Q: What does PBEsol give for antisite mixing between the sublattices of intermetallic ScAl [Pm-3m, No. 221] (degree of long-range order 0.75 on a scale from 0 (random) to 1 (ordered), ferromagnetic initial guess) (remark: relaxed without spin)?
A: The Fermi-level DOS per atom is 0.77 states/(eV atom) and the excess energy per atom over the defect-free crystal is 0.094 eV per atom.

Q: What does PBEsol give for randomly distributed Ag_W substitutional defects in wolfram [Im-3m, No. 229] (12.0 for every 100 atomic sites of the perfect crystal)?
A: The Fermi-level DOS per atom is 0.54 states/(eV atom).

Task: estimate the RPBE on rescaled r²SCAN geometries result for a self-supporting film (orientation (111), thickness 1.19 nm) of metallic silver [Fm-3m, No. 225] (5 atomic layers thick, top surface covered by an ordered oxygen overlayer at 6.9 atoms nm⁻²).
Answer: DOS at EF per conductor atom 0.339 states/(eV atom)

Q: What does r²SCAN on PBEsol geometries give for randomly distributed Zr_Ta substitutional defects in elemental tantalum [Im-3m, No. 229] (12.0 for every 100 atomic sites of the perfect crystal)?
A: The Fermi-level DOS per atom is 1.3 states/(eV atom).

Task: estimate the RPBE on rescaled r²SCAN geometries result for an unsupported nanowire of diameter 1.47 nm with its axis along [100], made of titanium disilicide [Cmcm, No. 63] (42 atoms/cell, cell formula Ti14Si28) (remark: functionals differ widely on its moments; its moments gain little, and may vanish with more k-points).
Answer: Fermi-level DOS per atom 0.594 states/(eV atom)

Q: What does PBEsol on rescaled r²SCAN geometries give for a self-supporting film (orientation (0001), thickness 2.4 nm) of tantalum disilicide [P6_222, No. 180] (11-layer slab)?
A: The Fermi-level DOS per atom is 0.535 states/(eV atom).

Q: What does r²SCAN on PBEsol geometries give for randomly placed F atoms on Al sites in Al [Fm-3m] (2.9 per 100 lattice sites) (remark: many defects may have changed form on relaxing)?
A: The Fermi-level DOS per atom is 0.36 states/(eV atom).